First-principles data

PBEsol gives an Oᵢ⁰ center in tetragonal FePd₂Au [P4/mmm, tetragonal] (32-atom cell) a maximum host-atom displacement of 0.218 angstrom. r2SCAN predicts that a Caᵢ⁰ center in hexagonal CaYPt₄In₂ [P6̄m2, hexagonal] (32-atom cell) has a maximum host-atom displacement of 2.066 angstrom. r2SCAN predicts that a neutral K interstitial in KAsSeO6 [P312] (27-atom cell) has a maximum host-atom displacement of 0.326 angstrom. r2SCAN predicts that a neutral H interstitial in In6NAs5 [Cm] (36-atom cell) has a maximum host-atom displacement of 0.621 angstrom. r2SCAN predicts that a Pd_Te⁰ center (site 2 of 8) in trigonal HfPtPd₂Te₈ [P3m1, trigonal] (36-atom cell) has a maximum host-atom displacement of 0.275 angstrom. r2SCAN gives a Cᵢ⁰ center in rhombohedral CaAuAl₄Ge₂ [R3̄m, rhombohedral] (32-atom cell) a maximum host-atom displacement of 0.669 angstrom. r2SCAN predicts that a Bᵢ⁰ center in cubic Mn₂Rh₆B [Fm3̄m, cubic] (36-atom cell) has a maximum host-atom displacement of 0.219 angstrom. r2SCAN predicts that a Mnᵢ⁰ center in hexagonal Mg₁₄MnBi [P6̄m2, hexagonal] (32-atom cell) has a maximum host-atom displacement of 0.836 angstrom. r2SCAN+D3(BJ) gives an Oᵢ⁰ center in hexagonal RuI₃ [P6₃/mcm, hexagonal] (24-atom cell) a maximum host-atom displacement of 1.032 angstrom. r2SCAN predicts that a Cᵢ⁰ center in tetragonal Y₂PdAg [P4/mmm, tetragonal] (32-atom cell) has a maximum host-atom displacement of 0.347 angstrom. r2SCAN gives an Agᵢ⁰ center in monoclinic SrAg₄Ge₂ [P2/m, monoclinic] (28-atom cell) a maximum host-atom displacement of 1.098 angstrom. r2SCAN gives a neutral Cu interstitial in Ba2CuAuO4 [P4/mmm] (32-atom cell) a maximum host-atom displacement of 0.783 angstrom.